HSE06 predicts that Tm2Ge2O7 (space group No. 92) (remark: 4f levels left out) has a calculated energy gap of 5.78 eV.
r2SCAN+rVV10 gives K2Sn2Se5 (space group C2/c) a valence-band separation Ev1 − Ev2 of 0.06 eV.
r2SCAN predicts that MnPt14Cu (space group P4/mmm) has a mean Bader atomic volume of manganese of 9.3 Å3, a mean Bader atomic volume of platinum of 15.8 Å3 and a mean Bader atomic volume of copper of 9.9 Å3.
HSE06 predicts that Rb2Tl2CdBr6 (space group C2/m) has a calculated energy gap of 3.76 eV.
r2SCAN gives RhCu2Zn5 (space group I4/mmm) a CIELAB lightness of 80, an a* (CIELAB colour) of 13, a CIELAB yellow-blue coordinate b* of 10 and a C* value in CIELAB color space of 16.
r2SCAN gives the gold antimonide Au3Sb (space group No. 63) an average QTAIM charge of Au of -0.21 e and an average QTAIM charge of Sb of 0.62 e.
r2SCAN gives GdNi2GeSi (space group No. 107) a DOS at the Fermi level of 0.66 per eV per atom.
r2SCAN+rVV10 predicts that Ba2PdAu3Sb4 (space group P-4m2) has a reflectance dip wavelength of 580 nm and a reflectance R(λ_dip) of 42 %.